Calculated properties

Formula & System & Method & Remark & Result \\
\hline
third transition state in the aqueous cleavage of the Ge-N bond of Ge(OH)3-NHGeH3 (a cluster model of germanium oxynitride) by HF2⁻ & 3 further explicit waters, etchant at 1 mol/L, associative path; at this point: Ge-N breaks & ωB97M-V/SMD//B3LYP-D4 & - & Ge-N Wiberg bond order (bond to the leaving group) 0.10; intrinsic atomic orbital charge on the central Ge 1.76 e; intrinsic atomic orbital charge on the leaving N -0.94 e \\
Si0.5Ge0.5(100)-(2×1), with one H on each dimer atom & etch step (*Ge)2(*SiH)GeF + HF(g) → (*Ge)2GeF2 + *SiH2 (HF breaking the Ge-Si dimer bond), 1.22 nm² slab cell & r2SCAN+rVV10 & not checked against measurements; one random arrangement of the alloy & adsorption energy before reaction (negative if bound) -0.48 eV; reaction energy (from the separated reactants to the product) -0.82 eV \\